Relaxed structures from a DFT study of SiH2I2 adsorbed on fluorinated anatase TiO2(101), with 5.2 terminal F and 5.2 bridging F per nm²

They can include metastable forms and reference structures, such as a clean host or a free molecule. Learned potentials proposed many of the starting structures, and made any amorphous part.

A slab (F24H2I2O84SiTi48), relaxed in r2SCAN+rVV10 with the first 42 atoms held:
161
Lattice="11.3252 0 0 0 10.2475 0 0 0 36" pbc="T T F"
F 3.767 3.546 5.002
F 7.538 3.544 5.002
F 11.314 3.545 5
F 1.879 8.669 5.002
F 5.65 8.667 5.001
F 9.429 8.669 5.001
F 3.764 1.224 6.089
F 7.542 1.224 6.09
F 11.317 1.224 6.089
F 1.877 6.347 6.089
F 5.652 6.347 6.089
F 9.429 6.348 6.089
Ti 3.766 3.128 6.697
Ti 7.542 3.128 6.697
Ti 11.317 3.127 6.695
Ti 1.878 8.25 6.697
Ti 5.652 8.25 6.696
Ti 9.428 8.251 6.696
O 1.878 3.411 6.979
O 5.653 3.412 6.982
O 9.428 3.411 6.98
O 3.765 8.535 6.982
O 7.541 8.535 6.98
O 11.316 8.536 6.98
O 3.765 4.921 7.495
O 7.541 4.921 7.494
O 11.316 4.92 7.494
O 1.878 10.044 7.495
O 5.653 10.044 7.493
O 9.428 10.045 7.494
Ti 3.766 0.142 7.724
Ti 7.541 0.141 7.724
Ti 11.317 0.142 7.724
Ti 1.879 5.265 7.725
Ti 5.654 5.265 7.725
Ti 9.43 5.266 7.725
O 3.767 1.957 8.402
O 7.542 1.957 8.403
O 11.316 1.958 8.403
O 1.879 7.081 8.402
O 5.655 7.081 8.403
O 9.43 7.081 8.403
O 1.878 4.925 9.568
O 5.653 4.925 9.568
O 9.429 4.925 9.568
O 3.766 10.049 9.567
O 7.54 10.048 9.567
O 11.316 10.049 9.567
Ti 3.766 1.676 10.264
Ti 7.541 1.677 10.264
Ti 11.316 1.677 10.264
Ti 1.879 6.8 10.265
Ti 5.654 6.8 10.265
Ti 9.429 6.799 10.265
O 1.879 2.02 10.468
O 5.654 2.02 10.468
O 9.429 2.02 10.469
O 3.766 7.143 10.468
O 7.541 7.142 10.468
O 11.316 7.142 10.468
O 3.766 3.509 11.025
O 7.541 3.509 11.026
O 11.316 3.509 11.026
O 1.878 8.633 11.023
O 5.654 8.632 11.024
O 9.429 8.633 11.023
Ti 1.879 3.855 11.222
Ti 5.654 3.855 11.222
Ti 9.429 3.855 11.224
Ti 3.766 8.979 11.221
Ti 7.542 8.978 11.22
Ti 11.316 8.979 11.22
O 3.766 0.589 11.906
O 7.541 0.588 11.906
O 11.316 0.588 11.906
O 1.878 5.712 11.907
O 5.654 5.712 11.907
O 9.429 5.713 11.908
O 1.879 3.555 13.095
O 5.653 3.555 13.095
O 9.429 3.556 13.097
O 3.766 8.679 13.093
O 7.542 8.678 13.094
O 11.316 8.678 13.093
Ti 3.766 0.287 13.774
Ti 7.541 0.287 13.773
Ti 11.316 0.287 13.773
Ti 1.878 5.41 13.775
Ti 5.654 5.41 13.775
Ti 9.429 5.408 13.776
O 1.879 0.636 13.975
O 5.653 0.635 13.975
O 9.428 0.633 13.978
O 3.766 5.756 13.977
O 7.542 5.758 13.977
O 11.316 5.758 13.977
O 3.766 2.121 14.542
O 7.542 2.122 14.535
O 11.316 2.122 14.536
O 1.878 7.245 14.536
O 5.654 7.245 14.536
O 9.429 7.246 14.538
Ti 1.877 2.459 14.748
Ti 5.654 2.459 14.748
Ti 3.766 7.582 14.747
Ti 7.541 7.584 14.746
Ti 11.316 7.584 14.746
Ti 9.428 2.457 14.753
O 1.875 4.347 15.431
O 5.657 4.346 15.431
O 9.429 4.346 15.435
O 3.766 9.469 15.427
O 7.537 9.471 15.427
O 11.32 9.471 15.427
O 1.871 2.19 16.609
O 5.661 2.19 16.609
O 9.428 2.187 16.61
O 3.766 7.313 16.607
O 7.542 7.315 16.609
O 11.316 7.316 16.609
Ti 1.878 4.033 17.263
Ti 5.654 4.033 17.263
Ti 9.428 4.025 17.265
Ti 3.766 9.158 17.258
Ti 7.542 9.161 17.26
Ti 11.315 9.162 17.26
O 3.766 4.37 17.505
O 7.541 4.358 17.526
O 11.316 4.359 17.525
O 1.878 9.49 17.509
O 5.654 9.491 17.508
O 9.429 9.496 17.498
O 3.766 0.756 18.014
O 7.539 0.754 18.043
O 11.318 0.755 18.042
O 1.878 5.879 18.03
O 5.655 5.879 18.031
O 9.428 5.876 18.025
Ti 1.881 1.034 18.323
Ti 5.652 1.034 18.323
Ti 9.429 1.028 18.345
Ti 3.766 6.158 18.325
Ti 7.542 6.162 18.319
Ti 11.314 6.162 18.318
F 1.907 2.936 18.906
F 5.623 2.935 18.906
F 9.429 2.924 18.916
F 3.767 8.063 18.905
F 7.547 8.071 18.903
F 11.311 8.071 18.902
F 9.43 0.54 20.018
F 1.909 0.605 20.019
F 5.622 0.604 20.018
F 3.766 5.733 20.018
F 7.552 5.769 20.022
F 11.307 5.769 20.021
I 0.121 2.789 22.019
I 7.409 2.784 22.018
H 9.424 5.306 22.015
Si 9.426 3.988 22.676
H 9.425 4.108 24.146

A slab (F24H2I2O84SiTi48), relaxed in r2SCAN+rVV10 with the first 42 atoms held:
161
Lattice="11.3252 0 0 0 10.2475 0 0 0 36" pbc="T T F"
F 3.767 3.546 5.002
F 7.538 3.544 5.002
F 11.314 3.545 5
F 1.879 8.669 5.002
F 5.65 8.667 5.001
F 9.429 8.669 5.001
F 3.764 1.224 6.089
F 7.542 1.224 6.09
F 11.317 1.224 6.089
F 1.877 6.347 6.089
F 5.652 6.347 6.089
F 9.429 6.348 6.089
Ti 3.766 3.128 6.697
Ti 7.542 3.128 6.697
Ti 11.317 3.127 6.695
Ti 1.878 8.25 6.697
Ti 5.652 8.25 6.696
Ti 9.428 8.251 6.696
O 1.878 3.411 6.979
O 5.653 3.412 6.982
O 9.428 3.411 6.98
O 3.765 8.535 6.982
O 7.541 8.535 6.98
O 11.316 8.536 6.98
O 3.765 4.921 7.495
O 7.541 4.921 7.494
O 11.316 4.92 7.494
O 1.878 10.044 7.495
O 5.653 10.044 7.493
O 9.428 10.045 7.494
Ti 3.766 0.142 7.724
Ti 7.541 0.141 7.724
Ti 11.317 0.142 7.724
Ti 1.879 5.265 7.725
Ti 5.654 5.265 7.725
Ti 9.43 5.266 7.725
O 3.767 1.957 8.402
O 7.542 1.957 8.403
O 11.316 1.958 8.403
O 1.879 7.081 8.402
O 5.655 7.081 8.403
O 9.43 7.081 8.403
O 1.878 4.925 9.567
O 5.654 4.925 9.568
O 9.429 4.925 9.568
O 3.767 10.049 9.567
O 7.54 10.048 9.568
O 11.316 10.049 9.567
Ti 3.766 1.676 10.265
Ti 7.541 1.675 10.264
Ti 11.316 1.676 10.264
Ti 1.879 6.8 10.265
Ti 5.654 6.8 10.265
Ti 9.429 6.8 10.265
O 1.879 2.019 10.468
O 5.654 2.019 10.468
O 9.428 2.019 10.469
O 3.766 7.143 10.468
O 7.542 7.143 10.468
O 11.316 7.143 10.468
O 3.766 3.509 11.024
O 7.541 3.509 11.025
O 11.316 3.509 11.024
O 1.879 8.633 11.024
O 5.654 8.632 11.025
O 9.429 8.633 11.025
Ti 1.879 3.854 11.221
Ti 5.654 3.855 11.222
Ti 9.429 3.855 11.222
Ti 3.766 8.979 11.221
Ti 7.541 8.978 11.222
Ti 11.316 8.979 11.221
O 3.767 0.589 11.906
O 7.541 0.588 11.907
O 11.316 0.589 11.906
O 1.879 5.713 11.906
O 5.654 5.713 11.907
O 9.428 5.713 11.907
O 1.879 3.555 13.093
O 5.653 3.556 13.095
O 9.429 3.556 13.095
O 3.766 8.679 13.094
O 7.542 8.678 13.096
O 11.316 8.679 13.094
Ti 3.766 0.287 13.774
Ti 7.542 0.284 13.775
Ti 11.316 0.287 13.774
Ti 1.879 5.411 13.774
Ti 5.654 5.41 13.774
Ti 9.428 5.41 13.775
O 1.879 0.635 13.975
O 5.654 0.633 13.978
O 9.429 0.633 13.978
O 3.767 5.758 13.976
O 7.541 5.758 13.978
O 11.316 5.758 13.976
O 3.767 2.121 14.539
O 7.541 2.122 14.532
O 11.315 2.122 14.539
O 1.879 7.245 14.538
O 5.654 7.245 14.539
O 9.428 7.245 14.539
Ti 1.879 2.46 14.747
Ti 5.655 2.458 14.748
Ti 9.427 2.458 14.749
Ti 3.766 7.583 14.747
Ti 11.316 7.583 14.747
Ti 7.541 7.582 14.752
O 1.879 4.346 15.426
O 5.657 4.347 15.431
O 9.426 4.347 15.431
O 3.765 9.471 15.428
O 7.541 9.47 15.433
O 11.318 9.471 15.428
O 1.879 2.192 16.608
O 5.664 2.188 16.608
O 9.419 2.188 16.608
O 3.768 7.315 16.608
O 7.542 7.312 16.614
O 11.315 7.315 16.608
Ti 1.879 4.037 17.258
Ti 5.652 4.034 17.262
Ti 9.431 4.034 17.262
Ti 3.765 9.158 17.26
Ti 7.542 9.154 17.265
Ti 11.319 9.158 17.26
O 3.764 4.372 17.504
O 7.541 4.353 17.533
O 11.318 4.372 17.504
O 1.879 9.488 17.513
O 5.654 9.491 17.511
O 9.428 9.491 17.511
O 3.765 0.755 18.024
O 7.541 0.754 18.044
O 11.318 0.755 18.025
O 1.879 5.884 18.021
O 5.655 5.876 18.037
O 9.428 5.876 18.038
Ti 1.88 1.038 18.326
Ti 5.652 1.033 18.324
Ti 9.433 1.033 18.324
Ti 3.764 6.161 18.325
Ti 7.541 6.153 18.338
Ti 11.318 6.161 18.325
F 1.879 2.942 18.905
F 5.6 2.936 18.9
F 9.483 2.936 18.9
F 3.77 8.066 18.906
F 7.542 8.059 18.913
F 11.312 8.066 18.906
F 1.879 0.615 20.019
F 5.639 0.607 20.022
F 9.443 0.607 20.022
F 0.016 5.745 20.019
F 3.743 5.745 20.019
F 7.541 5.731 20.032
H 7.54 2.553 20.46
Si 7.543 2.644 21.928
H 7.543 1.311 22.559
I 5.514 3.827 22.566
I 9.577 3.824 22.557

A slab (F24H2I2O84SiTi48), relaxed in r2SCAN+rVV10 with the first 42 atoms held:
161
Lattice="11.3252 0 0 0 10.2475 0 0 0 36" pbc="T T F"
F 3.767 3.546 5.002
F 7.538 3.544 5.002
F 11.314 3.545 5
F 1.879 8.669 5.002
F 5.65 8.667 5.001
F 9.429 8.669 5.001
F 3.764 1.224 6.089
F 7.542 1.224 6.09
F 11.317 1.224 6.089
F 1.877 6.347 6.089
F 5.652 6.347 6.089
F 9.429 6.348 6.089
Ti 3.766 3.128 6.697
Ti 7.542 3.128 6.697
Ti 11.317 3.127 6.695
Ti 1.878 8.25 6.697
Ti 5.652 8.25 6.696
Ti 9.428 8.251 6.696
O 1.878 3.411 6.979
O 5.653 3.412 6.982
O 9.428 3.411 6.98
O 3.765 8.535 6.982
O 7.541 8.535 6.98
O 11.316 8.536 6.98
O 3.765 4.921 7.495
O 7.541 4.921 7.494
O 11.316 4.92 7.494
O 1.878 10.044 7.495
O 5.653 10.044 7.493
O 9.428 10.045 7.494
Ti 3.766 0.142 7.724
Ti 7.541 0.141 7.724
Ti 11.317 0.142 7.724
Ti 1.879 5.265 7.725
Ti 5.654 5.265 7.725
Ti 9.43 5.266 7.725
O 3.767 1.957 8.402
O 7.542 1.957 8.403
O 11.316 1.958 8.403
O 1.879 7.081 8.402
O 5.655 7.081 8.403
O 9.43 7.081 8.403
O 1.878 4.925 9.568
O 5.653 4.925 9.567
O 9.429 4.925 9.567
O 3.766 10.049 9.568
O 7.54 10.048 9.567
O 11.316 10.049 9.568
Ti 3.766 1.675 10.265
Ti 7.541 1.677 10.264
Ti 11.317 1.675 10.264
Ti 1.878 6.799 10.265
Ti 5.654 6.8 10.265
Ti 9.429 6.8 10.265
O 1.879 2.019 10.468
O 5.653 2.019 10.469
O 9.429 2.018 10.469
O 3.766 7.144 10.468
O 7.542 7.144 10.468
O 11.317 7.144 10.469
O 3.766 3.509 11.024
O 7.541 3.509 11.023
O 11.317 3.509 11.024
O 1.879 8.632 11.027
O 5.653 8.633 11.026
O 9.429 8.633 11.026
Ti 1.879 3.854 11.223
Ti 5.653 3.854 11.22
Ti 9.43 3.854 11.221
Ti 3.766 8.979 11.222
Ti 7.541 8.979 11.22
Ti 11.317 8.979 11.224
O 3.764 0.589 11.909
O 7.542 0.589 11.905
O 11.319 0.589 11.909
O 1.879 5.711 11.907
O 5.653 5.713 11.906
O 9.43 5.713 11.906
O 1.879 3.553 13.097
O 5.652 3.555 13.092
O 9.43 3.555 13.092
O 3.767 8.679 13.097
O 7.541 8.679 13.094
O 11.316 8.68 13.098
Ti 3.765 0.285 13.776
Ti 7.541 0.289 13.774
Ti 11.317 0.284 13.776
Ti 1.878 5.409 13.775
Ti 5.654 5.412 13.773
Ti 9.429 5.412 13.773
O 1.879 0.634 13.982
O 5.652 0.633 13.975
O 9.431 0.633 13.975
O 3.767 5.758 13.977
O 7.541 5.764 13.973
O 11.316 5.757 13.978
O 3.765 2.121 14.541
O 7.541 2.122 14.533
O 11.317 2.122 14.541
O 1.879 7.245 14.53
O 5.651 7.245 14.545
O 9.431 7.245 14.544
Ti 5.653 2.458 14.745
Ti 9.43 2.458 14.746
Ti 3.764 7.583 14.75
Ti 7.542 7.588 14.744
Ti 1.878 2.459 14.754
Ti 11.318 7.581 14.754
O 1.879 4.349 15.432
O 5.659 4.344 15.423
O 9.424 4.344 15.423
O 3.762 9.469 15.435
O 7.542 9.478 15.427
O 11.32 9.469 15.436
O 1.878 2.194 16.619
O 5.654 2.189 16.606
O 9.429 2.189 16.606
O 0.014 7.31 16.613
O 3.742 7.311 16.614
O 7.543 7.327 16.604
Ti 1.877 4.035 17.265
Ti 5.656 4.038 17.255
Ti 9.428 4.039 17.255
Ti 3.764 9.156 17.267
Ti 7.542 9.168 17.26
Ti 11.318 9.15 17.266
O 3.764 4.378 17.5
O 7.542 4.356 17.514
O 11.318 4.377 17.499
O 1.878 9.481 17.541
O 5.653 9.5 17.502
O 9.431 9.498 17.505
O 3.761 0.756 18.036
O 7.542 0.757 18.046
O 11.321 0.755 18.039
O 5.663 5.889 17.979
O 9.421 5.888 17.985
O 1.878 5.866 18.107
Ti 1.878 1.034 18.343
Ti 5.65 1.041 18.319
Ti 9.435 1.041 18.321
Ti 3.773 6.158 18.324
Ti 7.542 6.164 18.303
Ti 11.31 6.153 18.345
F 5.64 2.946 18.903
F 9.443 2.946 18.904
F 1.878 2.952 18.906
F 11.269 8.049 18.915
F 3.814 8.057 18.912
F 7.54 8.069 18.901
F 5.629 0.618 20.017
F 9.451 0.62 20.019
F 3.936 5.698 20.009
F 7.537 5.749 20.002
F 11.145 5.663 20.013
I 1.882 0.439 20.857
F 1.855 7.212 20.854
Si 2.232 6.724 22.328
I 1.94 4.321 22.503
H 3.642 7.071 22.575
H 1.3 7.393 23.254

A slab (F24H2I2O84SiTi48), relaxed in r2SCAN+rVV10 with the first 42 atoms held:
161
Lattice="11.3252 0 0 0 10.2475 0 0 0 36" pbc="T T F"
F 3.767 3.546 5.002
F 7.538 3.544 5.002
F 11.314 3.545 5
F 1.879 8.669 5.002
F 5.65 8.667 5.001
F 9.429 8.669 5.001
F 3.764 1.224 6.089
F 7.542 1.224 6.09
F 11.317 1.224 6.089
F 1.877 6.347 6.089
F 5.652 6.347 6.089
F 9.429 6.348 6.089
Ti 3.766 3.128 6.697
Ti 7.542 3.128 6.697
Ti 11.317 3.127 6.695
Ti 1.878 8.25 6.697
Ti 5.652 8.25 6.696
Ti 9.428 8.251 6.696
O 1.878 3.411 6.979
O 5.653 3.412 6.982
O 9.428 3.411 6.98
O 3.765 8.535 6.982
O 7.541 8.535 6.98
O 11.316 8.536 6.98
O 3.765 4.921 7.495
O 7.541 4.921 7.494
O 11.316 4.92 7.494
O 1.878 10.044 7.495
O 5.653 10.044 7.493
O 9.428 10.045 7.494
Ti 3.766 0.142 7.724
Ti 7.541 0.141 7.724
Ti 11.317 0.142 7.724
Ti 1.879 5.265 7.725
Ti 5.654 5.265 7.725
Ti 9.43 5.266 7.725
O 3.767 1.957 8.402
O 7.542 1.957 8.403
O 11.316 1.958 8.403
O 1.879 7.081 8.402
O 5.655 7.081 8.403
O 9.43 7.081 8.403
O 1.877 4.925 9.568
O 5.653 4.925 9.568
O 9.428 4.925 9.568
O 3.766 10.049 9.567
O 7.54 10.048 9.567
O 11.316 10.049 9.567
Ti 3.766 1.677 10.265
Ti 7.541 1.676 10.264
Ti 11.316 1.677 10.264
Ti 1.878 6.8 10.265
Ti 5.653 6.8 10.265
Ti 9.428 6.8 10.265
O 1.878 2.02 10.468
O 5.653 2.019 10.468
O 9.428 2.019 10.469
O 3.766 7.143 10.467
O 7.541 7.143 10.468
O 11.316 7.143 10.468
O 3.765 3.509 11.025
O 7.54 3.509 11.025
O 11.316 3.509 11.026
O 1.878 8.633 11.025
O 5.653 8.632 11.026
O 9.428 8.632 11.025
Ti 1.878 3.855 11.222
Ti 5.654 3.855 11.222
Ti 9.428 3.855 11.222
Ti 3.766 8.979 11.22
Ti 7.541 8.978 11.223
Ti 11.316 8.979 11.22
O 3.765 0.588 11.906
O 7.541 0.588 11.906
O 11.316 0.589 11.906
O 1.879 5.713 11.906
O 5.653 5.713 11.907
O 9.428 5.712 11.907
O 1.877 3.557 13.095
O 5.652 3.555 13.095
O 9.426 3.555 13.095
O 3.765 8.679 13.095
O 7.54 8.678 13.095
O 11.315 8.679 13.094
Ti 3.765 0.288 13.774
Ti 7.54 0.286 13.774
Ti 11.315 0.288 13.774
Ti 1.878 5.41 13.775
Ti 5.653 5.41 13.775
Ti 9.427 5.41 13.775
O 1.877 0.634 13.977
O 5.653 0.635 13.975
O 9.427 0.636 13.975
O 3.765 5.76 13.976
O 7.54 5.757 13.977
O 11.316 5.76 13.975
O 3.765 2.122 14.537
O 7.54 2.121 14.54
O 11.315 2.122 14.537
O 1.878 7.246 14.539
O 5.652 7.245 14.542
O 9.428 7.245 14.54
Ti 5.653 2.459 14.748
Ti 9.428 2.46 14.749
Ti 3.765 7.585 14.746
Ti 11.315 7.585 14.745
Ti 1.878 2.459 14.75
Ti 7.54 7.582 14.752
O 1.879 4.349 15.431
O 5.653 4.346 15.43
O 9.43 4.347 15.43
O 3.768 9.472 15.429
O 7.542 9.47 15.429
O 11.312 9.471 15.428
O 1.875 2.19 16.608
O 5.648 2.189 16.61
O 9.427 2.192 16.61
O 3.761 7.318 16.612
O 7.539 7.316 16.613
O 11.316 7.316 16.61
Ti 1.878 4.034 17.261
Ti 5.652 4.034 17.262
Ti 9.427 4.033 17.262
Ti 3.763 9.163 17.262
Ti 7.542 9.159 17.26
Ti 11.314 9.162 17.26
O 3.766 4.369 17.513
O 7.54 4.369 17.51
O 11.315 4.367 17.512
O 1.877 9.497 17.502
O 5.652 9.494 17.509
O 9.428 9.491 17.514
O 3.764 0.755 18.048
O 7.542 0.759 18.026
O 11.313 0.758 18.029
O 1.877 5.873 18.047
O 5.652 5.88 18.033
O 9.426 5.882 18.03
Ti 1.875 1.034 18.336
Ti 5.655 1.035 18.325
Ti 9.428 1.037 18.331
Ti 3.767 6.165 18.318
Ti 7.539 6.154 18.338
Ti 11.311 6.164 18.316
F 1.895 2.934 18.904
F 5.664 2.937 18.907
F 9.429 2.938 18.909
F 3.761 8.073 18.907
F 7.537 8.069 18.906
F 11.321 8.069 18.905
F 1.846 0.569 20.018
F 5.682 0.606 20.022
F 9.417 0.607 20.023
F 3.78 5.764 20.023
F 11.279 5.755 20.019
I 7.53 5.479 20.826
F 0.53 3.067 21.328
I 3.766 2.749 22.036
H 1.656 5.178 22.031
Si 1.565 3.741 22.334
H 1.104 3.462 23.707
